Ba3GeO in Pm-3m
functional: BLYP+D3
remark: doubtful: it includes the strain energy of another functional's geometry
ΔE_f: -1.60 eV per atom

Hf2RuRh in P4/mmm, 3 + 3 superlattice
functional: PET-OMat-S (machine-learned potential)
ΔE_f: -0.81 eV per atom

NbScC2 in No. 194
functional: DFT-PBEsol
ΔE_f: -0.59 eV per atom

PdCoSi2 in No. 4
functional: LAK
remark: doubtful: it includes the strain energy of another functional's geometry
ΔE_f: -0.10 eV per atom